Calculated properties

According to r²SCAN+rVV10, a film of Y3Ge4(001) [Cmcm] on InSe(0001) [P-6m2] has a shortest interfacial contact distance of 2.88 Å and an interfacial dipole shift of -2.02 eV.

At the r²SCAN+rVV10 level, Pm-3m ScPt3(110) on R-3m KTbS2(10-14) shows a shortest interfacial contact distance of 2.37 Å and an interfacial dipole shift of 1.40 eV.

According to r²SCAN+rVV10, a film of Ti(0001) [P6_3/mmc] on GaF3(10-11) [R-3c] has a shortest interfacial contact distance of 2.01 Å and an interfacial dipole shift of -0.919 eV.

According to r²SCAN+rVV10, a film of YH2(110) [Fm-3m] on Ba2ZrO4(110) [I4/mmm] has a shortest interfacial contact distance of 2.13 Å and an interfacial dipole shift of -0.187 eV.

According to r²SCAN+rVV10, a film of Ta2Si(101) [I4/mcm] on Li2PdO2(011) [Immm] has a shortest interfacial contact distance of 1.89 Å and an interfacial dipole shift of 0.651 eV.

According to r²SCAN+rVV10, a film of LaMg(110) [Pm-3m] on ZnS(110) [F-43m] has a shortest interfacial contact distance of 2.86 Å and an interfacial dipole shift of -1.16 eV.

According to r²SCAN+rVV10, a film of Ta2N(10-10) [P-31m] on SeO2(100) [P4_2/mbc] has a shortest interfacial contact distance of 1.84 Å and an interfacial dipole shift of -2.07 eV.

According to r²SCAN+rVV10, a film of MoSi2(101) [I4/mmm] on CaCN2(01-12) [R-3m] has a shortest interfacial contact distance of 1.84 Å and an interfacial dipole shift of 2.49 eV.

At the r²SCAN+rVV10 level, a film of Hf5Te4(110) [I4/m] on AlGaN2(100) [Pmc2_1] [wurtzite (11-20)] shows a shortest interfacial contact distance of 2.07 Å and an interfacial dipole shift of -0.706 eV.

At the r²SCAN+rVV10 level, a film of NbIr(110) [P4/mmm] on AlP(110) [F-43m] shows a shortest interfacial contact distance of 2.40 Å and an interfacial dipole shift of -0.0195 eV.

At the r²SCAN+rVV10 level, a film of Pt(110) [Fm-3m] on Li3N(10-10) [P6/mmm] shows a shortest interfacial contact distance of 2.14 Å and an interfacial dipole shift of 3.64 eV.

At the r²SCAN+rVV10 level, Fm-3m BaO(100) on I-4 Cu2ZnSnS4(100) shows a shortest interfacial contact distance of 3.22 Å.